Simulation summary

compound; case; theory; remark; core-level Ti 2p3/2 binding-energy shift (relative to the substrate's own line) [eV]
hydroxylated anatase TiO₂ (001) facet with 4.7 singly coordinated OH groups per nm²; "surface Ti atom (bonded to 4 O, and to S of the adsorbate; 1.5 Å below the adsorbate-free surface's top heavy atom) beside the adsorbed product of the step OH* + H2S → SH* + H2O, coverage 0.78 × 10¹⁴ cm⁻²"; PBEsol ΔSCF on r2SCAN+rVV10 geometries; "its lab check passed, but had no case like this; the real surface's full reconstruction is left out; the product may have lower forms; less sure for a transition metal in a compound"; -0.42